Calculated properties

We ran r2SCAN meta-GGA on AlHfIrRu in F-43m and found that its bulk over shear modulus is 1.76, its longitudinal sound speed is 5.46 km/s, its transverse sound speed is 3.11 km/s, its mean sound speed is 3.45 km/s, its Debye temperature is 415 K and its minimum lattice thermal conductivity is 1.1 W/(m K). When HoInZn in P63/mmc is calculated with r2SCAN meta-GGA (remark: metallic, and in good metals electrons carry most of the heat), the bulk over shear modulus is 1.45, the longitudinal sound speed is 4.04 km/s, the transverse sound speed is 2.42 km/s, the mean sound speed is 2.68 km/s, the Debye temperature is 284 K and the minimum lattice thermal conductivity is 0.63 W/(m K).